{"formula": "an As dangling bond (backed by two Ga and one As) near the interface of Al2O3 on As-terminated GaAs(001)", "case": "1.6 Å into the GaAs from interface 2, the lower As-terminated (001) face of GaAs against Al2O3, total charge 0, reaction: among the atoms of As-H + HF, a step that breaks As-H, As-H, Ga-As and Al-F and forms As-As, As-H, Ga-H, Al-F, O-Al and Al-F", "xc": "r2SCAN meta-GGA", "remark": "one path at one site in one model; an end point may not be fully relaxed; not checked against measurements", "final-state energy relative to the isolated neutral passivated site and gas-phase HF [eV]": -1.30}